Simulation summary

Y6AlC2Pb in P4/mmm, tetragonal | PET-OMAD-S (machine-learned potential) | K_0 79 GPa
RuNiSi2 in P21, monoclinic, under uniaxial strain of -0.8% in the [001] direction | MACE-MPA-0+D3(BJ) (machine-learned potential) | strain-induced change in total energy 0.540 meV per atom | σ_uniaxial (tensile > 0) -1.860 GPa
Ti2V4TaNbSi8 in Amm2, orthorhombic, under uniaxial strain of -2.4% in the [100] direction | SevenNet-l3i5 (machine-learned potential) (remark: doubtful: it relaxed to a cell whose proportions differ from the given one's by over 8%) | cell volume per atom 14.4 Å3/atom
Ca2SbPO6 in Fm-3m, cubic | MACE-MPA-0 (machine-learned potential) | cell volume per atom 12.4 Å3/atom